1. 4H-SiC (P63mc, No. 186), Ti incorporated on the Si sublattice, 4H stacking, uncharged defect on the k site of the Si sublattice, mean over directions: HSE06 (partly with r2SCAN force constants) + T-matrix and Boltzmann transport (remark: the same calculation in r2SCAN missed its lab check; from a small supercell, whose images affect the defect strongly) lattice heat conductivity for 1 × 10¹⁷ defects per cubic centimetre at 300 K 471 W/m·K, kL (300 K, defect conc. 1e18 cm⁻³) 462 W/m·K, lattice heat conductivity for 1 × 10¹⁹ defects per cubic centimeter at 300 K 405 W/m·K, κ_latt(300 K) at a defect concentration of 1×10²⁰ cm⁻³ 252 W/m·K, lattice thermal conductivity (LTC) with 1 × 10^21 defects/cm^3 at T = 300 K 112 W/m·K